## monoclinic Fr6Ga8Sn (space group Cm), middle pair
DFT-HSE06 results
theoretical E_gap (HOMO-LUMO): 0.000 eV

## Sr3V2O8 (space group R-3m), In substituting for Sr (10-fold site), 1 in 6
DFT-HSE06 results
theoretical E_gap (HOMO-LUMO): 0.000 eV

## orthorhombic LaGaO3 (space group Pnma), Nb_{La}, 1 in 8
HISS results
theoretical E_gap (HOMO-LUMO): 3.005 eV
cell spin magnetic moment: 2 μB
highest spin magnetic moment among all atomic sites: 1.132 μB

## La2PdO2 (space group I4/mmm), Gd substituting for La, 1 in 10
HISS results
theoretical E_gap (HOMO-LUMO): 0.000 eV

## monoclinic PdSnSe4 (space group C2/m), V_{Sn}[0], 36-atom cell
rVV10 results
theoretical E_gap (HOMO-LUMO): 0.068 eV

## tetragonal ScSi2NbO8 (space group I-4), Ga_{Si} (site 2 of 2), 1 in 4
DD-RSH-CAM results
theoretical E_gap (HOMO-LUMO): 0.000 eV
cell spin magnetic moment: 1 μB
highest spin magnetic moment among all atomic sites: 0.304 μB

## ZnGeO3 (space group Pnma), Pb substituting for Zn, 1 in 8
PBEsol+D3(BJ) results
theoretical E_gap (HOMO-LUMO): 0.784 eV

## cubic PoO2 (space group Fm-3m), Sb_{Po}, 1 in 16
HLE16 results
theoretical E_gap (HOMO-LUMO): 0.445 eV

## tetragonal ordered HgS0.5Te0.5 (space group I-42d)
DFT (LDA) results
theoretical E_gap (HOMO-LUMO): 0.021 eV

## monoclinic ordered InP0.125As0.375Sb0.5 (space group Pm)
DFT-HSE06 results
theoretical E_gap (HOMO-LUMO): 0.056 eV

## tetragonal AgInTe2 (space group I-42d), Sb_{Te}, 1 in 16
DFT-HSE06 results
theoretical E_gap (HOMO-LUMO): 0.341 eV
cell spin magnetic moment: 1 μB
highest spin magnetic moment among all atomic sites: 0.328 μB

## tetragonal In4NAs3 (space group P-4m2), C_{N}, 1 in 4
DFT-r2SCAN results
theoretical E_gap (HOMO-LUMO): 0.000 eV